Simulation summary

[r2SCAN+rVV10] a free-standing (-101) film of 8 cation layers cut from monoclinic (P21/c) Hf0.5Zr0.5O2, Hf and Zr in alternate planes, bare (remark: not checked against measurements): interlayer separation Δz between cation planes 1 and 2 (plane 1 at the surface, two-face average) = 1.733 Å, interlayer separation Δz between cation planes 2 and 3 (plane 1 at the surface, two-face average) = 1.860 Å, interlayer separation Δz between cation planes 3 and 4 (plane 1 at the surface, two-face average) = 2.009 Å, interlayer separation Δz between cation planes 4 and 5 (plane 1 at the surface, two-face average) = 1.902 Å
[r2SCAN+rVV10] free-standing HfO2 slab (parent phase: monoclinic P21/c, orientation: (010), cation layers: 12), bare (remark: not checked against measurements): interlayer separation Δz between cation planes 1 and 2 (plane 1 at the surface, two-face average) = 2.381 Å, interlayer separation Δz between cation planes 2 and 3 (plane 1 at the surface, two-face average) = 2.633 Å, interlayer separation Δz between cation planes 3 and 4 (plane 1 at the surface, two-face average) = 2.580 Å, interlayer separation Δz between cation planes 4 and 5 (plane 1 at the surface, two-face average) = 2.596 Å, interlayer separation Δz between cation planes 5 and 6 (plane 1 at the surface, two-face average) = 2.590 Å, interlayer separation Δz between cation planes 6 and 7 (plane 1 at the surface, two-face average) = 2.592 Å
[r2SCAN+rVV10] free-standing ZrO2 slab (parent phase: monoclinic P21/c, orientation: (100), cation layers: 6), with 2 × (O added as a peroxide) on each face per 28 Å² cell (remark: not checked against measurements): interlayer separation Δz between cation planes 1 and 2 (plane 1 at the surface, two-face average) = 2.316 Å, interlayer separation Δz between cation planes 2 and 3 (plane 1 at the surface, two-face average) = 2.806 Å, interlayer separation Δz between cation planes 3 and 4 (plane 1 at the surface, two-face average) = 2.272 Å